Relaxed structures from a DFT study of these cases:
- the reaction Hf(HCOO)* + F* + HCOOH(g) → Hf(HCOO)2* + HF(g) at the added Hf atom (originally bonded to 6 F) on HfF4(100) with one added HfF4 unit
- the reaction Hf(HCOO)2* + 2 F* → HfF2(HCOO)2(g) at the added Hf atom (originally bonded to 6 F) on HfF4(100) with one added HfF4 unit
- the reaction Hf* + 4 F* → HfF4(g) at the added Hf atom (originally bonded to 6 F) on HfF4(100) with one added HfF4 unit
- the reaction Hf* + 4 F* + 2 HCOOH(g) → HfF2(HCOO)2(g) + 2 HF(g) at the added Hf atom (originally bonded to 6 F) on HfF4(100) with one added HfF4 unit
- the etch reaction HfF4(s) + 2 HCOOH(g) → HfF2(HCOO)2(g) + 2 HF(g) of bulk HfF4 (C2/c)
- the added Hf atom (originally bonded to 6 F) carrying 1 HCOO (the surface has 1 F fewer) on HfF4(100) with one added HfF4 unit
- the added Hf atom (originally bonded to 6 F) carrying 2 HCOO (the surface has 2 F fewer) on HfF4(100) with one added HfF4 unit

They can include metastable forms and reference structures, such as a clean host or a free molecule. Learned potentials proposed many of the starting structures, and made any amorphous part.

A slab (C2F130H2Hf33O4), relaxed in r2SCAN+rVV10 with the first 54 atoms held:
171
Lattice="12.5099 0 0 -3.1301 12.1119 0 0 0 35" pbc="T T F"
F 6.862 3.337 6
F -0.847 4.198 6.009
F -0.958 9.393 6
F 3.844 10.254 6.009
F 12.185 1.041 6.611
F 3.534 3.062 6.595
F 4.365 7.097 6.611
F 8.224 9.118 6.595
F 9.27 5.714 6.898
F 1.45 11.769 6.898
F 7.005 0.626 7.086
F -0.815 6.682 7.086
F 9.272 3.13 7.294
F 1.452 9.186 7.294
Hf 7.364 2.529 7.61
Hf 10.753 4.718 7.566
Hf -0.456 8.585 7.61
Hf 2.933 10.774 7.566
F 1.586 2.205 8.095
F 6.276 8.261 8.095
F 4.196 5.037 8.199
F 8.885 11.093 8.199
F 5.468 2.561 8.308
F 10.158 8.617 8.308
F 11.482 2.902 8.389
F 3.661 8.958 8.389
Hf -0.117 1.059 8.47
Hf 3.429 3.119 8.461
Hf 4.573 7.115 8.47
Hf 8.118 9.175 8.461
F 7.421 4.031 8.985
F -0.319 5.206 9.028
F -0.399 10.087 8.985
F 4.371 11.262 9.028
F 1.973 4.347 9.243
F 6.662 10.404 9.243
F 10.512 0.708 9.254
F 3.602 1.217 9.28
F 8.157 1.512 9.276
F 6.129 6.044 9.302
F 2.691 6.764 9.254
F 8.292 7.274 9.28
F 0.337 7.568 9.277
F -1.691 12.1 9.302
F 9.638 5.04 9.384
F 1.818 11.096 9.384
F 0.243 1.979 10.409
F 4.248 3.604 10.396
Hf 7.881 5.522 10.368
Hf 1.084 5.927 10.354
F 4.932 8.034 10.409
F 8.938 9.661 10.396
Hf 0.06 11.578 10.368
Hf 5.774 11.983 10.354
F 7.162 0.315 11.416
F 6.274 4.617 11.411
F 2.772 5.396 11.433
F -0.651 6.38 11.439
F 0.897 9.925 11.368
F 5.295 10.256 11.447
F -1.52 10.648 11.418
F 7.462 11.45 11.419
F 4.681 0.367 11.49
F 2.289 0.921 11.53
F 9.452 1.516 11.518
F 8.639 3.907 11.457
F 0.613 4.202 11.474
F 9.347 6.459 11.51
F 6.969 6.976 11.516
F 1.62 7.565 11.501
F -0.003 0.388 12.324
Hf 0.914 2.266 12.338
Hf 4.383 4.426 12.316
Hf 5.604 8.328 12.33
Hf 9.077 10.481 12.311
F 2.785 3.076 12.376
F 4.681 6.446 12.37
F 7.479 9.128 12.355
F 5.21 2.588 12.677
F 11.437 2.582 12.732
F 3.599 8.623 12.71
F 9.874 8.63 12.735
F 10.308 4.76 13.029
Hf 5.959 0.721 13.117
F 7.556 2.075 13.094
Hf 9.428 2.873 13.118
Hf 10.64 6.772 13.14
Hf 1.603 8.932 13.083
F 2.549 10.811 13.093
F -0.25 8.108 13.175
F 0.229 10.399 13.666
F 3.98 0.704 13.863
F 5.698 4.753 13.926
F 1.908 6.951 13.935
F 5.578 9.676 13.918
F -2.162 10.831 13.94
F 4.496 11.884 13.933
F 9.747 1.008 14.04
F 0.929 3.59 13.99
F 8.072 4.175 14.036
F 3.191 4.836 14.043
F -0.264 5.72 13.958
F 8.704 6.569 14.006
F 6.312 7.279 14.027
F 7.841 10.936 13.959
F 1.549 1.2 14.06
F 10.188 3.265 15.022
F 2.249 9.131 15.036
Hf -0.579 11.739 14.993
F 6.099 1.489 15.068
Hf 1.408 5.285 15.059
Hf 7.141 5.682 15.092
F -1.758 7.495 15.069
Hf 6.12 11.32 15.071
F 1.426 11.316 15.62
F -0.721 9.805 15.881
F 5.346 6.062 16.11
F 0.444 6.858 16.079
F 6.879 9.709 16.109
F 4.413 10.516 16.056
F 8.401 0.76 16.218
F 6.674 3.913 16.229
F -0.137 4.425 16.234
F 8.847 5.2 16.217
F 2.983 1.116 16.346
F 2.292 3.728 16.278
F -2.212 11.849 16.296
F 7.613 12.071 16.314
F 2.727 6.145 16.413
F 7.495 7.233 16.423
Hf 2.547 10.209 16.928
Hf 6.947 1.994 16.99
Hf 10.456 4.124 16.966
Hf -0.926 8.089 17.039
F 11.295 2.228 17.071
F 3.716 8.403 17.117
F 9.585 8.469 17.1
F 6.237 0.083 17.332
F 4.932 2.35 17.343
F 8.766 2.95 17.276
F 10.81 6.159 17.265
F 1.115 8.798 17.321
Hf 12.098 0.454 17.8
F 1.06 1.931 17.811
Hf 4.179 6.56 17.776
Hf 2.983 2.651 17.882
Hf 7.573 8.731 17.891
F 0.892 11.133 17.882
F 4.137 4.558 18.02
F 8.559 10.541 18.08
F 5.952 7.219 18.396
F -1.204 9.717 18.368
F 6.15 9.751 18.652
F 10.614 4.084 18.837
F 6.984 2.043 18.878
O -0.285 7.38 18.925
O 3.083 10.147 18.932
F 3.283 1.061 19.139
F -2.044 11.913 19.081
F 11.003 0.768 19.292
F 3.15 6.808 19.343
F 2.28 3.577 19.37
F 8.368 7.974 19.431
Hf -0.21 11.057 19.624
C 0.238 7.881 19.959
C 2.899 10.884 19.95
O 0.394 9.101 20.22
O 1.804 11.351 20.326
H 3.786 11.112 20.552
H 0.596 7.167 20.708
F -0.8 11.342 21.391

A slab (C2F130H2Hf33O4), relaxed in r2SCAN+rVV10 with the first 54 atoms held:
171
Lattice="12.5099 0 0 -3.1301 12.1119 0 0 0 35" pbc="T T F"
F 6.862 3.337 6
F -0.847 4.198 6.009
F -0.958 9.393 6
F 3.844 10.254 6.009
F 12.185 1.041 6.611
F 3.534 3.062 6.595
F 4.365 7.097 6.611
F 8.224 9.118 6.595
F 9.27 5.714 6.898
F 1.45 11.769 6.898
F 7.005 0.626 7.086
F -0.815 6.682 7.086
F 9.272 3.13 7.294
F 1.452 9.186 7.294
Hf 7.364 2.529 7.61
Hf 10.753 4.718 7.566
Hf -0.456 8.585 7.61
Hf 2.933 10.774 7.566
F 1.586 2.205 8.095
F 6.276 8.261 8.095
F 4.196 5.037 8.199
F 8.885 11.093 8.199
F 5.468 2.561 8.308
F 10.158 8.617 8.308
F 11.482 2.902 8.389
F 3.661 8.958 8.389
Hf -0.117 1.059 8.47
Hf 3.429 3.119 8.461
Hf 4.573 7.115 8.47
Hf 8.118 9.175 8.461
F 7.421 4.031 8.985
F -0.319 5.206 9.028
F -0.399 10.087 8.985
F 4.371 11.262 9.028
F 1.973 4.347 9.243
F 6.662 10.404 9.243
F 10.512 0.708 9.254
F 3.602 1.217 9.28
F 8.157 1.512 9.276
F 6.129 6.044 9.302
F 2.691 6.764 9.254
F 8.292 7.274 9.28
F 0.337 7.568 9.277
F -1.691 12.1 9.302
F 9.638 5.04 9.384
F 1.818 11.096 9.384
F 0.243 1.979 10.409
F 4.248 3.604 10.396
Hf 7.881 5.522 10.368
Hf 1.084 5.927 10.354
F 4.932 8.034 10.409
F 8.938 9.661 10.396
Hf 0.06 11.578 10.368
Hf 5.774 11.983 10.354
F 7.165 0.315 11.411
F 6.286 4.599 11.417
F 2.777 5.395 11.417
F -0.657 6.388 11.426
F 0.861 9.923 11.395
F 5.282 10.253 11.448
F -1.519 10.649 11.42
F 7.443 11.438 11.423
F 4.662 0.382 11.505
F 2.289 0.933 11.507
F 9.456 1.516 11.517
F 8.666 3.917 11.47
F 0.608 4.208 11.471
F 9.357 6.441 11.516
F 6.977 6.976 11.513
F 1.617 7.554 11.536
F -0.02 0.385 12.277
Hf 0.912 2.272 12.331
Hf 4.385 4.424 12.316
F 4.698 6.438 12.341
Hf 5.605 8.328 12.332
Hf 9.071 10.481 12.303
F 2.788 3.081 12.384
F 7.474 9.129 12.352
F 5.191 2.574 12.719
F 3.607 8.597 12.743
F 11.436 2.578 12.75
F 9.86 8.624 12.754
F 2.578 10.796 12.987
Hf 5.973 0.707 13.111
F 7.562 2.055 13.087
Hf 9.427 2.865 13.133
F 10.327 4.755 13.105
Hf 10.651 6.766 13.139
Hf 1.607 8.943 13.093
F -0.27 8.142 13.172
F 0.308 10.384 13.811
F 5.675 4.76 13.941
F -0.174 5.75 13.894
F 5.589 9.679 13.927
F -2.162 10.844 13.911
F 4.079 0.572 13.987
F 9.727 0.968 14.026
F 1.547 1.159 13.972
F 0.95 3.579 13.995
F 8.051 4.17 14.018
F 3.159 4.931 13.992
F 8.689 6.568 13.99
F 6.307 7.281 14.024
F 7.858 10.939 13.965
F 4.46 11.84 14
F 1.904 7.102 14.08
F 2.381 9.379 15.047
Hf -0.663 11.741 15.045
F 6.144 1.464 15.062
F 10.132 3.19 15.055
Hf 1.424 5.277 15.096
Hf 7.145 5.687 15.094
F -1.769 7.391 15.09
Hf 6.145 11.306 15.098
F -0.931 9.714 15.781
F 2.793 1.366 16.085
F 5.361 6.12 16.117
F 0.425 6.773 16.146
F 6.963 9.681 16.078
F 8.396 0.745 16.235
F 6.679 3.922 16.224
F -0.173 4.375 16.175
F 8.866 5.172 16.191
F 4.5 10.438 16.164
F 1.053 11.289 16.161
F 2.356 3.824 16.258
F 2.773 6.263 16.415
F 7.536 7.214 16.443
F -2.237 11.839 16.365
F 7.61 12.059 16.363
Hf 2.589 10.19 16.941
Hf 6.927 2 16.971
Hf 10.455 4.095 16.99
Hf -0.939 8.073 17.022
F 11.309 2.206 17.129
F 4.896 2.284 17.136
F 1.061 8.846 17.132
F 9.595 8.433 17.236
F 6.261 0.022 17.338
F 8.738 2.94 17.317
F 10.808 6.121 17.309
F 3.609 8.499 17.541
Hf 4.181 6.475 17.836
Hf 12.07 0.418 17.909
Hf 2.982 2.571 17.887
Hf 7.536 8.71 17.914
F 1.047 1.836 17.964
F 4.317 4.524 18
F 8.528 10.509 18.132
F -1.015 9.853 18.218
F 3.148 0.448 18.295
F 5.946 7.213 18.398
F 6.067 9.757 18.551
F 2.017 3.925 18.836
F 1.763 10.579 18.751
F 6.844 2.069 18.861
F 10.576 4.059 18.863
O -0.279 7.453 18.914
F 10.887 0.748 19.327
F -2.153 11.836 19.273
F 3.238 6.636 19.463
F 8.264 8.019 19.514
O 3.96 2.369 19.742
Hf -0.232 11.045 19.71
C 0.289 7.895 19.953
O 0.359 9.091 20.317
C 4.525 1.527 20.489
O 4.19 0.324 20.637
H 0.762 7.147 20.598
H 5.37 1.883 21.086
F -1.056 11.011 21.402

A slab (C2F130H2Hf33O4), relaxed in r2SCAN+rVV10 with the first 54 atoms held:
171
Lattice="12.5099 0 0 -3.1301 12.1119 0 0 0 35" pbc="T T F"
F 6.862 3.337 6
F -0.847 4.198 6.009
F -0.958 9.393 6
F 3.844 10.254 6.009
F 12.185 1.041 6.611
F 3.534 3.062 6.595
F 4.365 7.097 6.611
F 8.224 9.118 6.595
F 9.27 5.714 6.898
F 1.45 11.769 6.898
F 7.005 0.626 7.086
F -0.815 6.682 7.086
F 9.272 3.13 7.294
F 1.452 9.186 7.294
Hf 7.364 2.529 7.61
Hf 10.753 4.718 7.566
Hf -0.456 8.585 7.61
Hf 2.933 10.774 7.566
F 1.586 2.205 8.095
F 6.276 8.261 8.095
F 4.196 5.037 8.199
F 8.885 11.093 8.199
F 5.468 2.561 8.308
F 10.158 8.617 8.308
F 11.482 2.902 8.389
F 3.661 8.958 8.389
Hf -0.117 1.059 8.47
Hf 3.429 3.119 8.461
Hf 4.573 7.115 8.47
Hf 8.118 9.175 8.461
F 7.421 4.031 8.985
F -0.319 5.206 9.028
F -0.399 10.087 8.985
F 4.371 11.262 9.028
F 1.973 4.347 9.243
F 6.662 10.404 9.243
F 10.512 0.708 9.254
F 3.602 1.217 9.28
F 8.157 1.512 9.276
F 6.129 6.044 9.302
F 2.691 6.764 9.254
F 8.292 7.274 9.28
F 0.337 7.568 9.277
F -1.691 12.1 9.302
F 9.638 5.04 9.384
F 1.818 11.096 9.384
F 0.243 1.979 10.409
F 4.248 3.604 10.396
Hf 7.881 5.522 10.368
Hf 1.084 5.927 10.354
F 4.932 8.034 10.409
F 8.938 9.661 10.396
Hf 0.06 11.578 10.368
Hf 5.774 11.983 10.354
F 7.162 0.321 11.426
F 8.651 3.9 11.445
F 6.279 4.598 11.412
F 2.767 5.396 11.437
F -0.643 6.377 11.444
F 0.875 9.939 11.404
F 5.294 10.258 11.439
F -1.511 10.644 11.427
F 7.467 11.451 11.398
F 4.675 0.372 11.506
F 2.294 0.924 11.52
F 9.434 1.508 11.532
F 0.607 4.199 11.462
F 9.343 6.448 11.526
F 6.971 6.973 11.511
F 1.635 7.572 11.496
F 0.006 0.384 12.301
Hf 0.911 2.273 12.343
Hf 4.383 4.422 12.323
Hf 5.612 8.321 12.329
F 7.484 9.13 12.347
Hf 9.081 10.481 12.294
F 2.782 3.077 12.371
F 4.686 6.439 12.355
F 5.17 2.565 12.741
F 11.426 2.565 12.742
F 3.61 8.612 12.726
F 9.873 8.636 12.747
F 10.342 4.759 13.033
Hf 5.967 0.709 13.124
F 7.54 2.081 13.136
Hf 9.418 2.892 13.114
F -0.254 8.115 13.143
Hf 1.609 8.917 13.074
F 2.557 10.795 13.067
Hf 10.643 6.776 13.166
F 0.269 10.323 13.825
F 5.693 4.754 13.918
F 5.595 9.692 13.888
F 7.852 10.997 13.901
F 4.047 0.539 13.957
F 1.574 1.179 14.026
F 0.919 3.608 13.975
F 8.073 4.221 13.991
F 3.176 4.847 14.035
F -0.231 5.767 13.983
F 8.715 6.58 14.035
F 1.921 7.011 13.994
F 6.317 7.281 14.02
F -2.171 10.843 13.953
F 4.485 11.864 13.959
F 9.722 1.026 14.051
F 10.145 3.283 15.021
F 2.295 9.237 15.03
Hf 6.159 11.321 15.045
Hf -0.627 11.698 15.043
F 6.082 1.398 15.126
Hf 1.429 5.293 15.106
Hf 7.131 5.689 15.121
F -1.752 7.478 15.09
F 7.05 9.701 15.943
F -0.95 9.821 15.938
F 3.003 1.295 16.144
F 5.342 6.028 16.083
F 4.534 10.42 16.063
F 1.133 11.226 16.122
F 8.389 0.707 16.246
F 2.182 3.616 16.237
F 6.694 3.811 16.163
F -0.158 4.463 16.213
F 0.502 6.913 16.164
F 8.802 5.163 16.256
F 7.628 12.09 16.277
F 2.795 6.031 16.43
F 7.509 7.233 16.443
F -2.167 12.035 16.409
F 11.366 2.247 16.926
Hf 2.697 10.077 16.887
Hf 6.959 1.95 17.015
Hf 10.446 4.124 16.955
Hf -0.935 8.082 17.113
F 3.61 8.277 17.097
F 8.777 2.903 17.319
F 10.798 6.117 17.253
F 9.584 8.43 17.298
F 3.079 12.075 17.341
F 4.928 2.404 17.425
F 1.043 9.03 17.398
Hf 11.985 0.521 17.833
Hf 2.951 2.494 17.8
Hf 4.297 6.345 17.906
Hf 7.509 8.849 17.852
F 8.689 10.615 18.014
F 0.999 2.023 18.058
F 3.349 4.434 18.224
F 5.796 7.727 18.206
F 6.237 10.213 18.341
F -1.092 9.983 18.426
F 3.205 0.49 18.484
F 5.687 5.218 18.592
F 10.751 3.969 18.805
F 6.981 1.897 18.898
F -0.49 7.566 18.881
O 3.035 10.025 18.954
F 10.662 0.853 19.118
F 0.724 0.011 19.45
F 3.352 6.907 19.456
F 8.102 8.294 19.557
O 2.957 2.644 19.914
Hf -0.657 11.187 19.934
C 2.445 10.121 20.043
O 1.25 10.511 20.171
C 3.012 2.005 20.992
H 2.995 9.859 20.951
O 2.863 0.765 21.134
F -1.421 10.246 21.365
H 3.207 2.587 21.9

A slab (C2F130H2Hf33O4), relaxed in r2SCAN+rVV10 with the first 54 atoms held:
171
Lattice="12.5099 0 0 -3.1301 12.1119 0 0 0 35" pbc="T T F"
F 6.862 3.337 6
F -0.847 4.198 6.009
F -0.958 9.393 6
F 3.844 10.254 6.009
F 12.185 1.041 6.611
F 3.534 3.062 6.595
F 4.365 7.097 6.611
F 8.224 9.118 6.595
F 9.27 5.714 6.898
F 1.45 11.769 6.898
F 7.005 0.626 7.086
F -0.815 6.682 7.086
F 9.272 3.13 7.294
F 1.452 9.186 7.294
Hf 7.364 2.529 7.61
Hf 10.753 4.718 7.566
Hf -0.456 8.585 7.61
Hf 2.933 10.774 7.566
F 1.586 2.205 8.095
F 6.276 8.261 8.095
F 4.196 5.037 8.199
F 8.885 11.093 8.199
F 5.468 2.561 8.308
F 10.158 8.617 8.308
F 11.482 2.902 8.389
F 3.661 8.958 8.389
Hf -0.117 1.059 8.47
Hf 3.429 3.119 8.461
Hf 4.573 7.115 8.47
Hf 8.118 9.175 8.461
F 7.421 4.031 8.985
F -0.319 5.206 9.028
F -0.399 10.087 8.985
F 4.371 11.262 9.028
F 1.973 4.347 9.243
F 6.662 10.404 9.243
F 10.512 0.708 9.254
F 3.602 1.217 9.28
F 8.157 1.512 9.276
F 6.129 6.044 9.302
F 2.691 6.764 9.254
F 8.292 7.274 9.28
F 0.337 7.568 9.277
F -1.691 12.1 9.302
F 9.638 5.04 9.384
F 1.818 11.096 9.384
F 0.243 1.979 10.409
F 4.248 3.604 10.396
Hf 7.881 5.522 10.368
Hf 1.084 5.927 10.354
F 4.932 8.034 10.409
F 8.938 9.661 10.396
Hf 0.06 11.578 10.368
Hf 5.774 11.983 10.354
F 7.156 0.322 11.409
F 6.282 4.599 11.417
F 2.776 5.396 11.419
F -0.644 6.377 11.442
F 0.873 9.943 11.417
F 5.286 10.257 11.446
F -1.512 10.645 11.421
F 7.455 11.444 11.415
F 4.667 0.374 11.511
F 2.293 0.929 11.515
F 9.442 1.511 11.524
F 8.652 3.904 11.452
F 0.615 4.201 11.467
F 9.348 6.445 11.518
F 6.973 6.974 11.513
F 1.629 7.567 11.515
F -0.003 0.381 12.293
Hf 0.914 2.267 12.341
Hf 4.38 4.424 12.316
F 4.692 6.439 12.344
Hf 5.609 8.324 12.327
F 7.481 9.129 12.347
Hf 9.084 10.479 12.298
F 2.786 3.079 12.385
F 5.178 2.57 12.738
F 11.432 2.573 12.731
F 3.611 8.609 12.742
F 9.866 8.628 12.737
F 10.331 4.76 13.049
Hf 5.967 0.708 13.116
F 7.55 2.072 13.115
Hf 9.428 2.882 13.114
F -0.26 8.128 13.146
Hf 1.606 8.926 13.094
F 2.565 10.797 13.065
Hf 10.647 6.776 13.159
F 5.683 4.754 13.929
F 5.608 9.674 13.91
F 0.297 10.337 13.864
F -2.15 10.827 13.938
F 7.868 10.962 13.934
F 4.511 11.857 13.92
F 4.052 0.555 13.985
F 9.744 1.017 14.038
F 1.553 1.166 14.011
F 0.923 3.596 13.982
F 8.066 4.188 14.01
F 3.167 4.913 13.994
F -0.222 5.754 13.963
F 8.695 6.566 14.003
F 1.91 7.042 14.03
F 6.304 7.272 14.021
F 10.166 3.267 15.022
Hf 6.158 11.326 15.043
F 6.118 1.38 15.099
Hf 1.421 5.28 15.099
Hf 7.141 5.678 15.088
F -1.771 7.467 15.073
F 2.323 9.266 15.056
Hf -0.647 11.72 15.079
F -0.892 9.807 15.951
F 2.385 3.714 16.142
F 5.373 6.058 16.115
F 0.477 6.908 16.139
F 6.981 9.729 16.053
F 4.508 10.462 16.056
F 8.372 0.709 16.234
F 2.836 1.292 16.176
F 6.667 3.856 16.197
F -0.125 4.434 16.227
F 8.811 5.173 16.237
F 1.145 11.277 16.171
F 10.742 0 16.279
F 7.532 7.252 16.398
F -2.266 11.887 16.385
F 2.734 6.11 16.477
Hf 2.689 10.142 16.899
Hf 6.926 1.967 17
F 11.363 2.26 17.014
Hf 10.451 4.122 16.963
Hf -0.909 8.081 17.127
F 3.746 8.328 17.091
F 10.807 6.123 17.239
F 4.894 2.249 17.259
F 8.759 2.908 17.267
F 9.611 8.466 17.274
F 1.101 8.996 17.389
F 3.117 12.083 17.422
Hf 11.977 0.482 17.85
Hf 4.212 6.463 17.82
Hf 2.937 2.624 17.863
Hf 7.542 8.728 17.882
F 1.034 1.828 18.008
F 4.3 4.497 18.035
F 8.505 10.567 18.094
F 5.993 7.183 18.372
F 3.139 0.497 18.484
F 6.04 9.749 18.486
F -1.054 9.963 18.461
F 1.905 4.062 18.615
F 10.576 4.029 18.832
F 6.908 2.059 18.885
F -0.442 7.544 18.877
O 3.035 9.962 18.953
F 10.613 0.811 19.103
F 3.349 6.845 19.454
F 8.226 8.113 19.529
F -2.476 12.025 19.486
O 3.659 2.587 19.875
Hf -0.646 11.245 19.941
C 2.405 10.003 20.029
O 1.238 10.455 20.145
C 3.682 1.888 20.907
H 2.907 9.631 20.927
O 3.08 0.787 21.084
F -1.39 10.377 21.437
H 4.269 2.264 21.752
